Calculated properties

H-terminated Si(111) with one H per top-layer Si atom, etch step Cl2(g) → Cl (on a further Si) + Cl (on a further Si), with the surface's Si-Si and Si-Si parted, and Si-H formed (the first reaction of Cl2 near the Si-Si back bond of (*Si)2SiCl2; once the site has reacted with 1 HCl), cell area 1.15 nm² | r²SCAN+rVV10 | Cl–Cl distance at the saddle point, bond broken by the reaction 2.44 Å | lower bound on the imaginary-mode wavenumber of the transition state 356 cm-1
Ni(dmap)2 adsorbed on Ni/Si-terminated NiSi(111) precovered with 3.9 I per nm², 1.54 nm² cell, dmap: 1-dimethylamino-2-propoxide | r²SCAN+rVV10//rev-vdW-DF2 (remark: the same calculation in rev-vdW-DF2 missed its lab check on clean surfaces; an adsorbed state may be short-lived) | change in adsorption energy relative to the clean surface (positive = weaker binding) 0.91 eV
Ca and Ti co-doped wurtzite AlN (8.33% and 8.33% of cation sites, respectively), (0001) film under -3% biaxial strain, one quasirandom Al$_{40}$Ca$_{4}$Ti$_{4}$N$_{48}$ supercell, lowest of the unconstrained polarization-reversal paths found, 48 f.u. reversed | r²SCAN+rVV10 (remark: not checked against measurements) | ferroelectric switching barrier 89.8 meV per formula unit
gas-phase abstraction Cu(P(CH3)3)Cp + CH3 → Cu(P(CH2)(CH3)2)Cp + CH4 | transition-state theory with Eckart tunneling on PBE0-D3(BJ)//ωB97X-D3(BJ) (remark: not checked against measurements) | log₁₀ of the rate coefficient in cm³ molecule⁻¹ s⁻¹ at 100 °C in the high-pressure limit -17.3 | log₁₀ of the rate coefficient in cm³ molecule⁻¹ s⁻¹ at 200 °C in the high-pressure limit -16.6 | log₁₀ of the rate coefficient in cm³ molecule⁻¹ s⁻¹ at 300 °C in the high-pressure limit -16.1 | log₁₀ of the rate coefficient in cm³ molecule⁻¹ s⁻¹ at 400 °C in the high-pressure limit -15.6
low-density amorphous InGaZnO$_{4}$ (5.24 g/cm³), O atom (neighbours Zn at 1.84 Å (which has 3 O), Ga at 1.85 Å (4 O), Zn at 1.89 Å (3 O); 2.8 Å from the defect) at an O vacancy (charge +2; the missing O was bonded to 1 In and 3 Zn; nearest metals In at 2.2 Å, Zn at 2.3 Å, Zn at 2.4 Å, Zn at 2.5 Å and Ga at 3.6 Å), broadening = 1 eV, energy calibrated to expt. ZnO peak | r²SCAN with half a core hole (remark: such values missed their lab check; a learned potential made the glass; includes a lasting rearrangement of the glass) | E$_{onset}$ (O K-edge, σ = 0.25 Mb) 532.25 eV | intensity-weighted mean energy of the O K-edge absorption (528–548 eV) 539.23 eV | 1st peak energy in O K-XANES (of 3 peaks) 535.4 eV | O K-edge absorption peak energy (2nd of 3 peaks) 540.7 eV | position of the 3rd of 3 oxygen K-edge X-ray absorption peaks 543.2 eV
H interstitial in an amorphous Ga-Zn mixed oxide (Ga:Zn = 1:1 by moles of metal), mean of the values at the individual sites | HISS + transition-state theory with r²SCAN prefactors (remark: a learned potential made the glass; not checked against measurements; in r2SCAN it would probably ionise first at some sites) | log10 hopping rate [s⁻¹], easiest (lowest-E$_{a}$) H hop among metals, charge -1, 100 °C 1.6
Si_Mg-doped MgZnO$_{2}$ (Pmc21) at 12.5% site fraction, 2.6×10²¹ Si/cm³, non-SOC calculation, ordered alloy host at its undoped r2SCAN lattice constants, periodic neutral impurity array | HSE06 on r²SCAN geometries (remark: this method missed its lab check) | calculated host band gap change from the same number of free electrons alone (jellium countercharge, no dopant atoms) -0.514 eV | optical band gap widening (undoped host, same electron concentration, jellium background) 1.956 eV | optical effective mass of the undoped host with the same number of electrons added in a jellium background 0.654 m_e | bare plasma energy of the jellium-doped host at the same electron density 3.34 eV
Nb (Im-3m), Be migration by the interstitial mechanism | r2SCAN (remark: this method missed its lab check) | energy of the highest transition state relative to the substitutional impurity 1.62 eV
otherwise clean AlN(11-20), reaction NH3(g) + C2H5* → NH2* + C2H6(g) (exchange with a surface group; the molecule's H atom bonds to the surface group's C atom, and the rest of the molecule stays on the surface) at a surface Al atom, a neighbouring N bears H, 1.07 nm² cell | HSE06-D3(BJ)//r²SCAN+rVV10 (remark: not checked against measurements) | E$_{act}$ (adsorbed reactants → TS) 1.47 eV | energy of the transition state with respect to the infinitely separated reactants -0.31 eV
vapor-phase conversion of Pt(CH$_{3}$)$_{2}$(CO) into PtH(CH$_{3}$O)(CH$_{3}$)$_{2}$(CO) via CH$_{3}$OH oxidative addition | ωB97X-D3(BJ) (remark: a species has a lower, rearranged form; the path may end in a higher isomer of the product) | r_O–H (broken bond, product geometry) 3.37 Å | product Mayer bond order for the broken oxygen–hydrogen bond 0.06 | length of the new platinum–oxygen bond in the reaction product 1.99 Å | Pt–O Mayer bond order in the product (new bond) 0.69 | length of the new platinum–hydrogen bond in the reaction product 1.53 Å | Pt–H Mayer bond order in the product (new bond) 0.84
cubic RuSi (Pm$\bar{3}$m), Pd dopant on a Si site | optB86b-vdW on r²SCAN geometries (remark: not checked against measurements; may not be converged with the cell's size) | defect formation energy of dissolved Pd, chemical potentials fixed by bulk Pd and bulk Si 1.64 eV
O vacancy close to the SiO$_{2}$/GaN interface for the two polar orientations of GaN, 1.1 Å into the amorphous SiO2 from interface 2, the N face, (000-1), of GaN against SiO2, total charge 0, reaction: Si-Si + a free H atom → Si• + H-Si, or a bridge of H | HISS + transition-state theory with a kT/h prefactor (remark: one path at one site in one model; not checked against measurements) | log10 of the forward rate constant (s⁻¹) from the ZPE-corrected barrier at 125 °C -0.8 | log10 of the forward rate constant (s⁻¹) from the ZPE-corrected barrier at 400 °C 5.1 | zero-point-corrected log10 of the reverse reaction rate in s⁻¹ at 125 °C -11.8 | zero-point-corrected log10 of the reverse reaction rate in s⁻¹ at 400 °C -1.5
3C-SiC, Cr dopant on a Si site, 3C polytype, charge 0, spin 1, about Td symmetry, nucleus: Si with 4 C at 1.88 to 1.89 Å, 3.09 Å from the atom with the most spin, mean of 12 alike | PBEsol on HSE06 geometries (remark: the isotropic part lacks core polarization) | ²⁹Si isotropic hyperfine coupling constant -17.0 MHz | axial spin-dipolar term b of the ²⁹Si A-tensor (A∥ = a$_{iso}$ + 2b) -1.12 MHz
MoO$_{2}$(acac)2* → MoO(acac)2* + O* on Mo(321) with 5.4 Al/nm² preadsorbed, 1.67 nm² cell, acac: acetylacetonate | RPBE//rev-vdW-DF2 | E$_{a}$ from the adsorbed reactant 0.75 eV | transition-state energy referenced to the vapor-phase reactant -2.00 eV
wurtzite GaN (P63mc), Ca on Ga's site next to Sc on Ga's site, charge 0, spin 1/2, about C1 symmetry, nucleus: Sc with 4 N at 2.01 to 2.08 Å, part of the defect, 4.9 Å from the atom with the most spin | r²SCAN on HSE06 geometries | net spin within the atom's Voronoi cell 0.000 electrons
amorphous In-Zn oxide (In:Zn = 1:1), In atom (with a share of the trapped electrons; neighbours O at 2.08, 2.11, 2.45 and 2.55 Å; nearest metal Zn at 2.55 Å; 1.84 Å from the defect) at an O vacancy (charge 0; the missing O was bonded to 1 In and 2 Zn; nearest metals Zn at 1.7 Å, In at 1.8 Å, Zn at 2.3 Å, Zn at 3.4 Å and Zn at 3.5 Å) | r²SCAN ΔSCF (remark: not checked against measurements; a learned potential made the glass; the structure isn't a minimum in HSE06) | In 3d core-level binding energy shift relative to the In average in the defect-free film -0.55 eV
zircon (ZrSiO$_{4}$), P dopant on an O site | HSE06 (remark: the host's gap may be too narrow; not checked against measurements) | (3+/5+) CTL above the VBM 2.66 eV | (3+/5+) CTL below the CBM 3.79 eV | (+/3+) CTL above the VBM 2.86 eV | (+/3+) CTL below the CBM 3.59 eV | (0/+) CTL above the VBM 3.51 eV | (0/+) CTL below the CBM 2.95 eV
cubic Y2O3 (Ia-3), N on O's site next to a vacancy of Y, charge -1, spin 1/2, on the Y site with 6 O at a mean 2.28 Å, about C1 symmetry, nucleus: Y with 5 O at 2.25 to 2.30 Å and 1 N at 2.41 Å, 2.41 Å from the atom with the most spin | HSE06 (remark: this charge is never the stable one; the isotropic part lacks core polarization) | ⁸⁹Y principal hyperfine coupling constant (smallest in magnitude) 3.87 MHz | ⁸⁹Y principal hyperfine coupling constant (intermediate in magnitude) 5.76 MHz | ⁸⁹Y principal hyperfine coupling constant (largest in magnitude) 6.32 MHz
the transition state of the gas-phase ligand exchange Ir(Me-amd)(CO)2 + AlCl3 → IrCl(CO)2 + Al(Me-amd)Cl2, singlet path, step 1 of 2; Me-amd: N,N'-dimethylacetamidinate | ωB97X-D3(BJ) | Ir–N distance (bond broken in the reaction) 2.09 Å | MBO(Ir–N) for the bond broken during the reaction 0.57 | Al–Cl distance (bond broken in the reaction) 2.17 Å | MBO(Al–Cl) for the bond broken during the reaction 0.87 | Ir-Cl internuclear distance for the bond formed in going from reactants to products 2.59 Å | Ir-Cl Mayer bond order (bond formed by the reaction) 0.32
the reaction Cu(hfac)(vtms)(g) + Al(CH3)3(g) → Cu(s) + Al(hfac)(CH3)2(g) + vtms(g) + CH3(g), hfac: hexafluoroacetylacetonate, vtms: vinyltrimethylsilane, SiC5H12 | ωB97M-V with measured sublimation enthalpies (remark: this method missed its lab check) | ΔH(298 K) of reaction -0.35 eV
bulk LaCl3 (P63/m), etch reaction LaCl3(s) + 2 N2H4(g) → LaCl3(N2H4)2(g) | ωB97M-V//r²SCAN+rVV10 (remark: only r2SCAN+rVV10 has a lab check's verdict) | ΔE$_{overall}$ per atom removed 1.16 eV
La_Ta in a-Ta$_{39}$Al$_{14}$N$_{47}$, avg. over sites | r2SCAN (remark: not checked against measurements; a learned potential made the glass; only 2 sites gave a value; sites were chosen for an easy hop of the host's atom) | vacancy binding energy, E$_{b}$, with a neighbouring Ta vacancy (positive if attractive) 0.50 eV | ΔQ relative to Ta self-diffusion (ΔE$_{m}$ − E$_{b}$, vacancy mechanism, E$_{b}$ > 0 for attraction) -0.75 eV
2H-MoTe$_{2}$ (P63/mmc) substitutionally doped with tantalum to 2.6×10²⁰ cm⁻³ (2% of the molybdenum sites), layered bulk, periodic dopants (q = 0), undoped r2SCAN+rVV10 cell, w/o SOC | LAK on r²SCAN+rVV10 geometries (remark: not checked against measurements) | ΔE$_{VBM}$ (doped minus undoped, host cores aligned) 0.031 eV | VBM spectral weight 94 % | Ta contribution to the valence band maximum 2.0 % | ΔE$_{CBM}$ (doped minus undoped, host cores aligned) 0.013 eV | remaining spectral weight at the bottom of the conduction band 99 % | proportion of the CBM wavefunction residing on Ta 0.4 %
indium gallium oxide (amorphous, 1 In per 2 Ga), O atom (bonded to 1 In and 2 Ga; 2.51 Å from the defect) at interstitial H (charge -1; as H on metal; nearest metals Ga at 1.6 Å, Ga at 2.0 Å, Ga at 2.9 Å, Ga at 3.0 Å and In at 3.1 Å) | r2SCAN (remark: not checked against measurements; a learned potential made the glass; usually not the lowest form at this charge; without the cell's charged background, about 0.2 eV higher per unit of positive charge; with the core hole its sign may differ) | initial-state O 1s binding energy relative to the average for oxygen in the defect-free film 0.23 eV | O 1s binding energy shift in the initial-state approximation, relative to the same atom without the defect -0.18 eV